Formula	Space group	System	measured	Functional	Remark	Result
Pb4Hg2Se3Te3	Cm	-	-	SOGGA	-	atomic volume 28.3 A^3/atom
Mg2CdZnTeSe3	Pmm2	-	-	GGA-PBEsol	-	transverse wave speed c_T in a polycrystalline solid 1.912 km/s; Debye temperature derived from elastic moduli 212.8 K
NaSr2AcTe2Se2	P2/m	+2% uniaxial strain along [010]	-	r²SCAN	-	minimum optical phonon frequency ω_min at the Γ point (imaginary modes negative) 44.36 cm^-1; mean electronic dielectric constant ε_∞ 5.250; static refractive index n(0) averaged over directions 2.291
CuPt-ordered InGaP2	R3m	+3% biaxial strain in the (10-10) plane, other dimensions held	-	BEEF-vdW	-	energy relative to the unstrained structure 19.21 meV/atom; average in-plane normal stress (+ tensile, − compressive) 4.090 GPa
LaHTeS	Pm	-	-	RPA@r2SCAN	doubtful: it includes the strain energy of another functional's geometry	heat of formation -1.22 eV per atom
Zr4AlGe	I422	-	-	HSE	-	heat of formation -0.63 eV per atom
CuAl2-type CuIn2	-	-	-	GGA-PBEsol	-	heat of formation -0.02 eV per atom
Ca4In	I4/m	-	-	r²SCAN	doubtful: the k-mesh, or the interpolation on it, may be too coarse	lattice parameter a 9.827 Å; unit-cell edge length c 3.837 Å
Y2Ag3	I4/mmm	-	-	PET-MAD-S 1.6 (machine-learned potential)	-	atomic volume 22.4 A^3/atom
ramsdellite TiO2	Pnma	on the lattice of ZrO2	unstrained TiO2 (phase not stated): band gap = 3.0 eV (298 K)	HSE	-	calculated band gap E_g 4.27 eV
Mg2SSe	I-42d	-2% biaxial strain in the (001) plane	-	r²SCAN	without LO-TO splitting	highest-frequency Γ mode without LO–TO splitting 350 cm^-1
barium zinc oxide (BaZnO2)	Cmcm	on the lattice of SrZnO2	-	DD-r2SCANH	-	calculated band gap E_g 5.46 eV
Ni3Si2	R-3m	-	-	r²SCAN	without LO-TO splitting	highest-frequency Γ mode without LO–TO splitting 462 cm^-1
SrPdF6	Fm-3m	+3% biaxial strain in the (001) plane, other dimensions held	-	HSE	-	calculated direct band gap 4.417 eV; energy relative to the unstrained structure 11.20 meV/atom; average in-plane normal stress (+ tensile, − compressive) 3.182 GPa
MgBeGe2As4	I-4	on the lattice of MgBeSn2As4	-	GGA-PBEsol	-	calculated direct band gap 0.205 eV
Hf6PtAl2	P-62m	-2% biaxial strain in the (11-20) plane	-	GGA-PBEsol	without LO-TO splitting	highest-frequency Γ mode without LO–TO splitting 329 cm^-1
V4Ni	C2/m	+3% biaxial strain in the (001) plane	-	PET-OMat-S (machine-learned potential)	without LO-TO splitting	highest-frequency Γ mode without LO–TO splitting 263 cm^-1
CdRhNiPb	F-43m	-	-	rSCAN	doubtful: it includes the strain energy of another functional's geometry	heat of formation 0.05 eV per atom
K2P2SO5	Imm2	-	-	SevenNet-l3i5 (machine-learned potential)	-	heat of formation -1.88 eV per atom
Be2Al2Si2P5N	P1	-1.2% uniaxial strain along [100]	-	r²SCAN	doubtful	mean electronic dielectric constant ε_∞ 8.576; static refractive index n(0) averaged over directions 2.929
Ga2AlB2Sb5	Cm	-	-	r²SCAN	-	density 5.451 g/cm3; average nearest-neighbor distance 2.422 Å; lattice parameter a 21.47 Å; cell parameter along the b axis 4.071 Å; unit-cell edge length c 5.763 Å; cell angle beta (conventional cell) 105.5 degrees
Cu2In	R3m	on the lattice of Ag2In	-	LDA (VWN)	doubtful	average Fermi velocity 9.103 10⁵ m/s
Hg4Zn3Se2Te5	R3m	-	-	HISS+SOC	doubtful: the gap is so narrow that the bands may be crossed or inverted	calculated direct band gap 0.127 eV
Al6P2AsSb3	P3m1	-	-	r2SCAN+rVV10	-	heat of formation -0.39 eV per atom